rev-vdW-DF2 gives the CH2CH adsorbate on the N/Ti-terminated TiN(100) facet (remark: this method missed its lab check) a ΔE_form (ref. CH4(g) and H2(g)) of 2.69 eV. rev-vdW-DF2 gives NH2 adsorbed on Rh(111) precovered with 7.0 Cl per nm² (1.01 nm² cell) (remark: this method missed its lab check on clean surfaces) a ΔE_form (ref. NH3(g) and H2(g)) of 0.10 eV and an adsorption energy penalty vs. the clean surface (positive = weaker binding) of 0.58 eV. r²SCAN gives oxygen interstitial in low-density a-InGaZnO4 with a density of 5.53 g cm⁻³ (site that forms a peroxide in charge state 0, with one O bonded to Zn at 1.96 Å and In at 2.13 Å and the other to In at 2.18, 2.24 and 2.33 Å, EF at the CBM, relative to ½O2) (remark: a learned potential made the glass; not checked against measurements, and a related check on crystals missed; one site in one model; includes a lasting rearrangement of the glass) an energy of formation for charge state -2 of -0.87 eV. optB88-vdW//rev-vdW-DF2 predicts that cyclo[CH2CH2CH2CH2CH2CH2CH2CH] adsorbed on Ru(0001) (remark: the same calculation in rev-vdW-DF2 missed its lab check) has a ΔE_form (ref. CH4(g) and H2(g)) of 5.09 eV. r²SCAN+rVV10//rev-vdW-DF2 predicts that CH3CH adsorbate on PtSi(011) with Si termination, indexed with axes b < a < c (remark: the same calculation in rev-vdW-DF2 missed its lab check) has a ΔE_form (ref. CH4(g) and H2(g)) of 1.53 eV. RPBE predicts that the Mo adatom on bcc Mo(310) (in a larger cell of 156 sites, ideal cut) (remark: not checked against measurements) has a ΔEf (bulk reference) of 0.25 eV. RPBE//rev-vdW-DF2 predicts that Al(C2H5)(EtCp) adsorbed on Al/Ni-terminated NiAl(110) (remark: the same calculation in rev-vdW-DF2 missed its lab check) has a formation energy referenced to solid Al and gas-phase CH4 and H2 of 9.51 eV. rev-vdW-DF2 gives CH3CHOH(ads) on F-precovered Ir(111) with an F areal density of 11.6 × 10^14 cm⁻² (A = 1.03 nm²) (remark: this method missed its lab check on clean surfaces) a formation energy (gas-phase references: CH4, H2O, H2) of -0.10 eV and an adsorption energy penalty vs. the clean surface (positive = weaker binding) of -1.24 eV. optB88-vdW//rev-vdW-DF2 gives CNCO adsorbed on Co(0001) (remark: the same calculation in rev-vdW-DF2 missed its lab check) a formation energy ΔEf with respect to gaseous CH4, NH3, H2O and H2 of 3.86 eV. r²SCAN+rVV10//rev-vdW-DF2 gives W((CH3)3CN)2(N(CH3)2) adsorbed on W(110) (remark: the same calculation in rev-vdW-DF2 missed its lab check) a formation energy referenced to solid W and gas-phase CH4, NH3 and H2 of 4.73 eV. HISS predicts that a Ga vacancy near the interface of Al2O3 on GaN(0001) (6.1 Å into the GaN from interface 1, the Ga face, (0001), of GaN against Al2O3, at a site bonded to 4 N, Fermi level at the VBM of GaN, against α-Ga) (remark: one site in one model; a broken-symmetry spin state; a hybrid's energy for a metal is a doubtful reference; not checked against measurements) has a formation energy for a defect charge of +1 of 6.77 eV. rev-vdW-DF2 predicts that Mo(NH)F(ads) on β-Mo2N(001) (Mo/N-term.) (remark: this method missed its lab check) has a formation energy referenced to solid Mo and gas-phase HF, NH3 and H2 of -1.44 eV. HSE predicts that F occupying the oxygen site in amorphous 2:3:1 In-Ga-Zn oxide (at an O site with original bond lengths of 1.84 and 1.85 Å (Ga–O) and 2.16 Å (In–O), EF at the CBM, relative to ½F2 and ½O2) (remark: a learned potential made the glass; not checked against measurements; one site in one model; the ion has left its site, so it's more like an interstitial near a neutral vacancy) has an energy of formation for charge state -1 of 1.05 eV. RPBE//rev-vdW-DF2 gives SiClN(C(CH3)(NCH(CH3)2))(CH(CH3)2)* on Co/Si-terminated CoSi(100) (remark: the same calculation in rev-vdW-DF2 missed its lab check) a formation energy against CH4(g), NH3(g), SiH4(g), HCl(g) and H2(g) of 7.54 eV. DD-PBE0 gives interstitial oxygen in amorphous indium gallium zinc oxide (In:Ga:Zn = 3:1:1) (at a site where it rests at charge 0 as a peroxide ion, with O bonded to Zn at 2.00 Å, In at 2.19 Å, In at 2.21 Å, and O bonded to In at 2.33 Å, In at 2.42 Å, Zn at 2.50 Å, In at 2.55 Å, Fermi level at the conduction band minimum, against ½O2) (remark: a learned potential made the glass; not checked against measurements, and a related check on crystals missed; one site in one model) an energy of formation for charge state 0 of 1.03 eV and an energy of formation for charge state -2 of -1.11 eV. r²SCAN+rVV10//rev-vdW-DF2 gives SiBrN(CH3)2 adsorbed on Mo/Si-terminated tetragonal MoSi2(110) (remark: the same calculation in rev-vdW-DF2 missed its lab check) a formation energy against CH4(g), NH3(g), SiH4(g), HBr(g) and H2(g) of -0.82 eV. optB88-vdW//rev-vdW-DF2 predicts that adsorbed RuH(PF3)3 on Al-terminated RuAl(100) (remark: the same calculation in rev-vdW-DF2 missed its lab check) has a formation energy referenced to solid Ru and gas-phase HF, PH3 and H2 of -8.70 eV. HSE06 (relaxed in HSE06) predicts that interstitial Cl in amorphous In-Ga-Zn oxide (In:Ga:Zn = 1:2:1) (mean over sites, Fermi level at the conduction band minimum, against ½Cl2) (remark: a learned potential made the glass; not checked against measurements) has an energy of formation for charge state -1 of -0.94 eV. optB88-vdW//rev-vdW-DF2 predicts that CH3NCH adsorbed on the Al-terminated θ-CuAl2(001) surface (remark: the same calculation in rev-vdW-DF2 missed its lab check) has a formation energy (gas-phase references: CH4, NH3, H2) of 1.40 eV. HSE gives N_O in a-In2O3 (n-type limit (EF at the CBM), ½N2 and ½O2 reservoirs, O site with pre-defect bonds to In of 2.09, 2.14, 2.21 and 2.27 Å) (remark: a learned potential made the glass; not checked against measurements, and a related check on crystals missed; one site in one model) an energy of formation for charge state +1 of 5.10 eV and an energy of formation for charge state -1 of 4.47 eV. r²SCAN predicts that O_i defect in amorphous Ga-Zn oxide, cation ratio Ga:Zn = 1:5 (at a site where it rests at charge 0 as a peroxide ion, with O bonded to Zn at 2.01 Å, Zn at 2.05 Å, Zn at 2.08 Å, and O bonded to Zn at 2.00 Å, Zn at 2.14 Å, Fermi level at the conduction band minimum, against ½O2) (remark: a learned potential made the glass; not checked against measurements, and a related check on crystals missed; one site in one model) has an energy of formation for charge state 0 of 0.51 eV. HSE06 (relaxed in HSE06) gives a single H substituting for one O in amorphous Ga–Zn oxide of composition Ga:Zn = 1:2 (site-averaged, EF at the CBM, relative to ½O2 and ½H2) (remark: a learned potential made the glass; not checked against measurements) an energy of formation for charge state +1 of 3.55 eV. HSE predicts that an O vacancy near the interface of monoclinic HfO2 with its (001) face on amorphous SiO2 (1.7 Å into the monoclinic HfO2 from interface 2, at a site bonded to 3 Hf, Fermi level at the VBM of monoclinic HfO2, against O2 molecules) (remark: one site in one model; not converged with the cell's size; not checked against measurements) has a formation energy for a defect charge of +2 of -1.58 eV. HISS gives an interstitial H atom close to the interface between SiO2 and Si(001) (model no. 2) (0.4 Å into the Si from interface 2, bonded to 2 Si at charge +1, bonded to 1 Si at charge -1, Fermi level at the VBM of Si, against H2 molecules) (remark: one site in one model; its depth differs with its charge; not checked against measurements) a formation energy for a defect charge of +1 of 0.11 eV. r²SCAN gives N on O's site in amorphous In-Ga-Zn oxide (In:Ga:Zn = 1:3:2) (at an O site originally bonded to Ga at 1.84 Å, Ga at 1.85 Å, Zn at 1.99 Å, Fermi level at the conduction band minimum, against ½N2 and ½O2) (remark: a learned potential made the glass; not checked against measurements, and a related check on crystals missed; one site in one model) an energy of formation for charge state +1 of 5.52 eV and an energy of formation for charge state -1 of 3.77 eV. r²SCAN+rVV10//rev-vdW-DF2 predicts that cyclo-CH(Si)CHCHCHCH_ads at the Co/Si-terminated CoSi2(110) surface (remark: the same calculation in rev-vdW-DF2 missed its lab check) has a formation energy (gas-phase references: SiH4, CH4, H2) of 5.31 eV. rev-vdW-DF2 predicts that cyclo-CCHCHCHCH_ads at the Al/Co-terminated CoAl(110) surface (remark: this method missed its lab check) has a ΔE_form (ref. CH4(g) and H2(g)) of 5.58 eV. r²SCAN+rVV10//rev-vdW-DF2 gives Ti(N(CH3)2)3 adsorbed on Si-terminated TiSi(210) (axes b < c < a) (remark: the same calculation in rev-vdW-DF2 missed its lab check) a formation energy referenced to solid Ti and gas-phase CH4, NH3 and H2 of 2.43 eV. HSE predicts that one N atom replacing one O atom in amorphous In-Ga oxide (In:Ga atomic ratio 2:1) (n-type limit (EF at the CBM), ½N2 and ½O2 reservoirs, O site with pre-defect bonds to In of 2.08, 2.14, 2.15 and 2.40 Å) (remark: a learned potential made the glass; not checked against measurements, and a related check on crystals missed; a single hole may be bound too weakly; one site in one model) has an energy of formation for charge state 0 of 4.77 eV. HSE gives interstitial O in amorphous In-Zn oxide (In:Zn = 5:1) (at a site where it rests at charge 0 as a peroxide ion, with O bonded to In at 2.31 Å, In at 2.36 Å, In at 2.42 Å, and O bonded to Zn at 2.06 Å, In at 2.20 Å, In at 2.39 Å, Fermi level at the conduction band minimum, against ½O2) (remark: a learned potential made the glass; not checked against measurements, and a related check on crystals missed; one site in one model) an energy of formation for charge state 0 of 0.45 eV and an energy of formation for charge state -2 of -0.17 eV. r²SCAN+rVV10//rev-vdW-DF2 predicts that cyclo[CCHCHCHCHCH] adsorbed on Si-terminated C54-TiSi2(111) (remark: the same calculation in rev-vdW-DF2 missed its lab check) has a ΔE_form (ref. CH4(g) and H2(g)) of 7.03 eV. rev-vdW-DF2 predicts that the B2 adsorbate on the Al/Ir-terminated IrAl(110) facet (remark: this method missed its lab check) has a ΔE_form (ref. BH3(g) and H2(g)) of -1.16 eV.